Computed values

We ran r2SCAN meta-GGA on tetragonal Fe5Ni3(100) surface in P4/mmm and found that its γ_surf is 2.53 J/m2.
We ran r2SCAN+U on rhombohedral SrNi4O8(0001) surface in R-3m and found that its H adsorption energy at an anion site is -1.42 eV.